Computed values

LaRuIn5 in P4/mmm
functional: r2SCAN-L
D(E) averaged from about 0.4 eV below to about 0.4 eV above EF: 0.442 states/eV per atom

Zn5SSe2Te2 in I-4m2, (100) slab, film thickness 4.1 Å
functional: HISS+SOC
calculated bandgap: 2.97 eV

Nb2CrMn in Fm-3m
functional: LDA
remark: doubtful: it includes the strain energy of another functional's geometry
formation energy: -0.01 eV atom⁻¹

Cs2NiCl5 in I4mm
functional: HSE06
maximum atom-resolved spin moment: 0.969 μB
directional harmonic mean hole mass ⟨1/mh*⟩⁻¹: 1.757 m0

Mn3Si4 in I4/mmm, (001) slab, film thickness 9.2 Å
functional: r2SCAN+rVV10
D(E) averaged from about 0.2 eV below to about 0.2 eV above EF: 0.596 states/eV per atom
spin polarization ratio near the Fermi energy: -55.70 %
maximum atom-resolved spin moment: 0.640 μB

Y2FePt3Si4 in C222, In substituting for Si (In(Si)) (site 1 of 3), on 1 of 12 sublattice sites
functional: r2SCAN+SOC
remark: doubtful: it includes the strain energy of another functional's geometry
substitution energy E_sub: 1.09 eV

HfTa2Si2 in P4/mbm, neutral Ta monovacancy (V(Ta)), 30 atoms/cell
functional: LDA
D(E) averaged from about 0.4 eV below to about 0.4 eV above EF: 0.365 states/eV per atom

Mg3PtGa3Ge2 in P-62m, As substituting for Ge (As(Ge)), 16.7% As substitution
functional: r2SCAN
lattice constant a: 6.765 Å
c lattice constant: 3.999 Å
average bond length at the dopant site (9 nearest neighbors): 2.813 Å
atomic volume change ΔΩ/Ω0: 0.055 %